Computed values

[r2SCAN] Mg2NbRh4In in P4/mmm, neutral Nb vacancy, 32-atom cell, from the pure elements: energy of formation = 3.32 eV
[PBEsol] YSc2GaN4 in Pm, V_N (q = 0) (next to 1 Ga, 1 Sc and 2 Y), 32-atom cell, from the pure elements: energy of formation = 3.29 eV
[PET-OMat-S (machine-learned potential)] TaMo2ReSe8 in Pmm2, V_Se (q = 0) (next to 2 Mo and 1 Re), 24-atom cell, from the pure elements (remark: doubtful: it includes the strain energy of another functional's geometry): energy of formation = 2.24 eV
[r2SCAN] PdAg2F6 in P-31m, neutral F vacancy, 27-atom cell, from the pure elements: energy of formation = 2.82 eV